Computed values

harmonic transition-state theory on optB88-vdW//rev-vdW-DF2 gives the reaction CH3OH* → CH3* + OH* on Ir(111) precovered with 2.9 CH2CHCH2 per nm² (1.03 nm² cell) (remark: the same calculation in rev-vdW-DF2 missed its lab check on clean surfaces' barriers; the program warned about an electronic state; a lower path, on which other bonds change too, may exist) a log10 of the forward rate constant in s⁻¹ (200 °C) of -7.8, a log10 of the forward rate constant in s⁻¹ (300 °C) of -4.3, a log10 of the forward rate constant in s⁻¹ (400 °C) of -1.8, a log10 of the backward rate constant in s⁻¹ (300 °C, per site at unit coverages) of -4.1 and a log10 of the reaction probability per collision from the gas (300 °C, if the layer doesn't block it) of -15.1.

harmonic transition-state theory on r2SCAN+rVV10//rev-vdW-DF2 gives the reaction (CH3)3CNH2* → CH3C(CH2)(CH3)NH2* + H* on Ru(0001) precovered with 1.3 dmpd per nm² (1.59 nm² cell, dmpd: 2,4-dimethylpentadienyl) (remark: the same calculation in rev-vdW-DF2 missed its lab check on clean surfaces' barriers; may be too fast, as any rise to the separated fragments isn't counted) a log10 of the forward rate constant in s⁻¹ (200 °C) of 7.2, a log10 of the forward rate constant in s⁻¹ (300 °C) of 8.1 and a log10 of the forward rate constant in s⁻¹ (400 °C) of 8.7.